r²SCAN+rVV10 predicts that Cs₂SnSb₂S₆ in No. 147 has a mass density of 4.12 g/cm³, an E_compound − E_competing phases of -9 meV per atom and a cohesive energy of 3.45 eV per atom.
r²SCAN+rVV10 gives Cs2WO4 in Pnma an elastic shear modulus of 10 GPa and an E-modulus of 27 GPa.
r²SCAN, with independent particles gives Ni₂NbGa in No. 194 a k_film(365 nm) of 3.30 and an index of refraction of the film at 365 nm of 2.88.
r2SCAN predicts that Pd₄InGe (210) in No. 62 has a specific surface energy of 1.2 J m-2.